DFT results

compound	symmetry	case	functional	remark	result
zircon-type ZrSiO$_4$	-	La$_{\mathrm{Zr}}$–V$_{\mathrm{O}}$, charge +2, spin 1/2, about C1 symmetry, nucleus: Zr with 8 O at 2.05 to 2.31 Å, 2.12 Å from the atom with the most spin	r2SCAN on HSE06 geometries	the defect's images may have set the spin's place; the isotropic part is numerically unsure by about 3 MHz; the isotropic part lacks core polarization; in a test radical the isotropic part was over 25% off the all-electron value	isotropic ⁹¹Zr HFCC 9.08 MHz
polar orthorhombic HfO$_2$	#29	Lu$_{\mathrm{Hf}}$ center, charge 0, spin 1/2, about C1 symmetry, nucleus: Hf with 7 O at 2.09 to 2.22 Å, 2.12 Å from the atom with the most spin	HSE	a lower, rearranged state exists; the defect's images may have set the spin's place; the electron may be partly the host's own; the isotropic part lacks core polarization	¹⁷⁷Hf isotropic hyperfine parameter a$_{iso}$ -15.2 MHz; dipolar ¹⁷⁷Hf hyperfine coupling constant T (A∥ = a$_{iso}$ + 2T) -0.48 MHz
diamond cubic Si	#227	Ge$_{\mathrm{Si}}$–Se$_{\mathrm{Si}}$, net spin 0 μB at charge +2 and 1 μB at charge +1	HISS	such values missed their lab check	E$_{rel}$ (q = +2, from the q = +1 geometry) 0.04 eV; Huang–Rhys factor in charge state +2, starting from the geometry of charge state +1 1.4; effective vibrational quantum ħΩ at charge +2 along the generalized coordinate Q between charge states +2 and +1 26 meV; E$_{rel}$ (q = +1, from the q = +2 geometry) 0.03 eV; Huang–Rhys factor in charge state +1, starting from the geometry of charge state +2 1.3; effective vibrational quantum ħΩ at charge +1 along the generalized coordinate Q between charge states +2 and +1 24 meV
wurtzite AlN	-	Zn$_{\mathrm{Al}}$–Zn$_{\mathrm{Al}}$, charge -1, spin 1/2, about Cs symmetry, nucleus: Zn with 4 N at 1.97 to 2.10 Å, part of the defect, 2.1 Å from the atom with the most spin	r2SCAN on HSE06 geometries	the isotropic part lacks core polarization	⁶⁷Zn isotropic hyperfine interaction A$_{iso}$ -36.3 MHz; axial component (A∥ − A$_{iso}$)/2 of the ⁶⁷Zn hyperfine tensor 7.46 MHz
CH$_3$CH(CH$_3$)OH(ads) → CH$_3$C(CH$_3$)OH(ads) + H(ads) on Ru(0001) with 0.6 nm⁻² of preadsorbed para-cymene	-	1.59 nm² cell, cymene: p-cymene	harmonic transition-state theory on optB88-vdW//rev-vdW-DF2	the same calculation in rev-vdW-DF2 missed its lab check on clean surfaces' barriers; may be too fast, as any rise to the separated fragments isn't counted	log10(k$_f$/s⁻¹) at 200 °C 3.8; log10(k$_f$/s⁻¹) at 300 °C 5.3; log10(k$_f$/s⁻¹) at 400 °C 6.4
the gas-phase dissociative electron attachment e⁻ + Mo(CO)5(SMe2) → Mo(CO)5⁻ + Me2S	-	-	ωB97M-V//ωB97X-D3(BJ)	not checked against measurements	reaction threshold energy from thermochemistry at 0 K -0.44 eV
initially unpassivated ZrN(100) with oxygen adsorbed to an areal density of 1.2 atoms/nm²	-	removal of one surface atom as ZrO(g), 0.84 nm² cell	RPBE//r2SCAN+rVV10	not checked against measurements; a rebuilt layer, which a real surface needn't reach; an upper bound	removal energy at the easiest site found, with any ligands taken from the surface 6.22 eV
hydroxylated (101) face of α-cristobalite SiO$_2$ with 4.9 OH nm⁻² present as single silanols	-	band of the Hf-O stretch of OH bonded to Hf (one mode per cell) at the reacting site after the step Hf-O-H* + AlMe3 → Hf-O-AlMe2* + CH4 (earlier: HfCl4 binds at O-H and loses Cl as HCl, then H2O replaces the grafted group's Cl with OH, releasing HCl (three times)), 1.6 nm² cell	GGA-PBEsol	not checked against measurements; the product may have lower forms; less sure, as it couples to atoms that were held; rough, from few k-points	absolute IR intensity A per cell (E ∥ surface, both directions summed) 46 km/mol
reaction Mo(CH2CHCHCH2)3(g) + 2 (CH3)3CNH2(g) → Mo(s) + 2 CH3C(CH2)CH3(g) + 4 CH3CHCH2(g) + N2(g)	-	-	ωB97M-V with measured sublimation enthalpies	this method missed its lab check	Δ$_r$H(298 K) -1.18 eV
Nb_5 cluster supported on a MoSe$_2$ monolayer	-	unreacted with the surface	GGA-PBEsol	the same calculation in r2SCAN+rVV10 missed its lab check; the program warned about an electronic state; the flat form isn't level	ΔE(upright or heaped − flat-lying) -1.64 eV
bare m-WO$_3$(001) surface	-	etch step HF(g) → F (on 1 W) + H (on 1 O) (HF splitting its H-F bond, starting over W and O), 1.08 nm² cell	ωB97M-V//r2SCAN+rVV10	not checked against measurements; the product is barely a minimum	energy change from the separated reactants to the product -0.60 eV
β-Si$_3$N$_4$ (0001) with surface densities of 6.0 nm⁻² for NH$_2$ and 6.0 nm⁻² for NH	-	intact adsorbed HfCp(NMe2)3, coverage 0.67 per nm²	r2SCAN on r2SCAN+rVV10 geometries	-	adsorbate-induced VL shift vs. the surface before adsorption -0.01 eV
Pd2Si	P-62m	Sb on Si's site, the lowest of the inequivalent sites, rich limits set by the pure elements or spontaneous vacancies, ignoring other compounds	r²SCAN	not checked against measurements	Sb impurity formation energy in the Pd-rich limit, referenced to bulk Sb -1.32 eV; Sb impurity formation energy in the Si-rich limit, referenced to bulk Sb 0.75 eV
amorphous Ga-Zn oxide (Ga:Zn = 1:5)	-	O atom (bonded to 4 Zn at 1.95 to 2.08 Å) (the higher in coupling of 2 such), defect-free, quenched sample 4	r2SCAN with semicore states	such values missed their lab check; a learned potential made the glass	¹⁷O quadrupole coupling C_Q (eQV_zz/h) 2.21 MHz
β-Ga$_2$O$_3$	#12	Ca$_{\mathrm{Ga}}$–Cl$_{\mathrm{O}}$, charge +2, spin 1, on the Ga site with 4 O at a mean 1.84 Å and the O site with 3 Ga at a mean 1.91 Å, about C1 symmetry, nucleus: O with 3 Ga at 1.89 to 2.04 Å, 5.38 Å from the atom with the most spin	PBEsol on HSE06 geometries	-	isotropic ¹⁷O hyperfine constant A$_{iso}$ -15.9 MHz; anisotropic part b of the ¹⁷O hyperfine interaction (A∥ = a$_{iso}$ + 2b) -37.2 MHz; e²qQ/h for ¹⁷O -4.09 MHz; net spin within the atom's Voronoi cell 0.474 electrons
surface formed when 1.6 O atoms per nm² are added to clean Ge(100) with p(2×2) dimer buckling	-	recoil ejection of GeO from the surface, kick along the outward normal to the group GeO as a whole with ligands that it shared with its neighbours, which has 3 Ge-Ge, 1 Ge-O and 1 O-Ge bonds to the surface and whose Ge lies 0.82 Å below the highest atom, 1.28 nm² cell at 0 K, one trajectory after a recoil of 6.565 eV	r2SCAN molecular dynamics	-	maximum restoring force on GeO 3.89 eV/Å; GeO displacement along the outward normal at peak force 0.620 Å; emission angle θ with respect to the surface normal as the GeO comes clear 35 deg; lateral center-of-mass kinetic energy of GeO upon detachment from the surface 0.15 eV; rotational and vibrational kinetic energy of GeO on leaving the surface 0.25 eV; slab kinetic energy as GeO clears the surface 0.47 eV
ZnF2(110)	-	reaction Zn(tfac)* + F* + Htfac(g) → Zn(tfac)2* + HF(g) (tfac = trifluoroacetylacetonate) at a top Zn atom (originally bonded to 5 F), 1.65 nm² cell	HSE06-D3(BJ)//r2SCAN+rVV10	not checked against measurements; a state may be metastable	ligand uptake energy (negative = exothermic) 0.55 eV
SrTiO$_3$ with an amorphous structure	-	reaction Ti-O + HF → Ti-F + H-O of one molecule with one Ti-O bond, mean over 3 typical bonds	PBE0-D3(BJ) on r2SCAN+rVV10 geometries	the same calculation in r2SCAN+rVV10 missed its lab check on reaction energies; a learned potential made the glass; the search is unsure in glasses with a metal; many such bonds gave no path; at some sites the attacked bond doesn't fully break	reaction energy ΔE referenced to the isolated molecule and the bare glass, negative if favorable -0.94 eV
3C-GaP	-	Si$_{\mathrm{Ga}}$–Te$_{\mathrm{P}}$, charge 0, C3v symmetry	r²SCAN	-	⟨d(Si–P)⟩ (defect Si, 3 neighbors, 64-site cell, 1 k-point) 2.298 Å; total spin magnetic moment 0 μB
O interstitial at the (11$\bar{2}$1) twin boundary in WC-type TaN	-	most stable interstitial site, one solute atom per 0.66 nm²	r²SCAN	not checked against measurements	solute segregation energy from a bulk interstitial position in TaN (negative for binding) -1.24 eV
β-Ga2O3 (C2/m) with I on 5.56% of the O sites (3.2×10²¹ cm⁻³)	-	periodic array of neutral dopants, site beside 3 Ga (1 of them tetrahedral), at the undoped r2SCAN lattice, no spin-orbit coupling	r²SCAN	not checked against measurements	E$_F$ − E$_{CBM}$ of the pure host at equal electron concentration with a homogeneous compensating background charge 1.909 eV
h-BN	#194	Be$_{\mathrm{B}}$–C$_{\mathrm{B}}$, at the measured lattice, charge -1, spin 1/2, about Cs symmetry, nucleus: N with 1 C at 1.36 Å, 1 B at 1.41 Å and 1 Be at 1.56 Å, 1.36 Å from the atom with the most spin	HSE	-	smallest-magnitude principal value of the ¹⁴N hyperfine tensor -3.91 MHz; intermediate-magnitude principal value of the ¹⁴N hyperfine tensor -8.32 MHz; A(¹⁴N) principal value (largest in magnitude) -8.66 MHz; core-polarization contribution to the ¹⁴N isotropic hyperfine coupling constant -0.28 MHz
Y replacing Hf near the interface of an amorphous HfO$_2$ layer on amorphous InGaZn$_4$O$_7$	-	0.7 Å into the amorphous HfO2 from interface 1, at a site bonded to 5 O	r²SCAN	one site in one model; involves a charge at which the stack's own anions bond to each other; the same calculation in HSE06 missed its lab check	(+1/-1) charge transition level above the VBM of amorphous InGaZn$_4$O$_7$ 0.70 eV
B3 AlAs	-	F$_{\mathrm{i}}$ center, charge -1, no free-carrier scattering, 1e20 defects/cm³	HSE06 (partly with r2SCAN force constants) + T-matrix and Boltzmann transport	the same calculation in r2SCAN missed its lab check on dopants that give free carriers; the defect's scattering is probably a little low	κ$_{lat}$ at 300 K with boundary scattering (L = 20 nm) 7.12 W m⁻¹ K⁻¹; κ$_{lat}$ at 300 K with boundary scattering (L = 100 nm) 15.2 W m⁻¹ K⁻¹; κ$_{lat}$ at 300 K with boundary scattering (L = 1000 nm) 29.0 W m⁻¹ K⁻¹
amorphous indium zinc oxide with an atomic In:Zn ratio of 1:1	-	O atom (bonded to 3 In; to 4 In without the defect; 2.03 Å from the defect) at an O vacancy holding two H (charge 0; as two H on metals; the missing O was bonded to 3 In; nearest metals In at 1.9 Å, In at 2.3 Å, In at 2.4 Å, Zn at 3.2 Å and Zn at 3.3 Å)	r²SCAN	such values missed their lab check; a learned potential made the glass; includes a lasting rearrangement of the glass	¹⁷O quadrupole coupling C_Q (eQV_zz/h) 6.07 MHz; quadrupolar asymmetry 0.59
amorphous InGaZnO$_4$ generated with a cooling rate of 3 K/ps	-	O atom (bonded to 1 In, 1 Ga and 2 Zn; 3.04 Å from the defect) at an O vacancy (charge +2; the missing O was bonded to 2 In and 2 Zn; nearest metals Zn at 2.1 Å, In at 2.2 Å, In at 2.3 Å, Zn at 2.5 Å and Ga at 2.7 Å)	HSE06 on r2SCAN geometries	such values missed their lab check; a learned potential made the glass; includes a lasting rearrangement of the glass	¹⁷O quadrupole coupling C_Q (eQV_zz/h) -3.36 MHz
bilayer of BiTeBr (Te-Bi-Br from the bottom) in AbC CbA stacking	-	sites lettered from the bottom, anions in capitals	r2SCAN+rVV10	not checked against measurements	E − E(AbC AcB) 81.61 meV per unit cell; perpendicular distance between facing atomic planes of neighbouring layers 3.947 Å; electrostatic potential difference (vacuum above minus vacuum below) -1573.5 mV
adsorbed cyclic CH$_2$CH$_2$CH$_2$CHCH on the HfN(100) surface exposing both Hf and N	-	-	r2SCAN+rVV10//rev-vdW-DF2	the same calculation in rev-vdW-DF2 missed its lab check on binding energies	free energy of adsorption with harmonic vibrational contributions at 200 °C and 10 Pa -0.34 eV; free energy of adsorption with harmonic vibrational contributions at 300 °C and 10 Pa -0.06 eV; free energy of adsorption with harmonic vibrational contributions at 400 °C and 10 Pa 0.21 eV
H at an interstitial site in amorphous In-Si oxide (In:Si = 14:1 at. ratio)	-	mean over samples	HSE06 + transition-state theory with r2SCAN prefactors	a learned potential made the glass; the activation energy is too high, to judge by measurements on In-Ga-Zn oxides	diffusion activation energy of the defect (charge state +1, 100–400 °C) 1.21 eV
an O vacancy with added NH near the interface of amorphous SiO2 on amorphous InGaZnO4 (model 2)	-	0.5 Å into the amorphous InGaZnO4 from interface 1	HISS	one site in one model; one charge is only metastable; the glass itself may hold the carrier; the passivant doesn't stay bonded at the defect; includes a wider rearrangement of the stack; an unsure charge correction; the same calculation in HSE06 missed its lab check	(+5/+4) charge transition level above the VBM of amorphous InGaZnO$_4$ 4.53 eV
(111) surface of iridium with 25% of its fcc hollows occupied by oxygen in a 2×2 superstructure	-	C atom (bonded to 2 H and 2 C; one of 5 alike) of intact adsorbed (1,5-cyclooctadiene)(ethylcyclopentadienyl)iridium, coverage 0.98 per nm²	PBEsol ΔSCF on r2SCAN+rVV10 geometries	not checked against measurements; the hole is probably overscreened in this small cell; a charge-transfer final state, so the main line may lie higher	core-level C 1s binding-energy shift (relative to C bonded to 2 H and 2 C in gaseous Ir(EtCp)(cod), a mean over 5 such atoms, after adding the adsorbate-free surface's work function) 1.07 eV
Pb2ZrTiO6	R3m	interstitial Mn	r²SCAN	this charge state isn't settled	QTAIM charge of the Mn atom with the defect in the +7 charge state 1.65 e; QTAIM charge of the Mn atom with the defect in the +4 charge state 1.66 e; QTAIM charge of the Mn atom with the defect in the +3 charge state 1.59 e; QTAIM charge of the Mn atom with the defect in the +2 charge state 1.34 e; QTAIM charge of the Mn atom with the defect in the +1 charge state 1.18 e; QTAIM charge of the Mn atom with the defect in the 0 charge state 1.09 e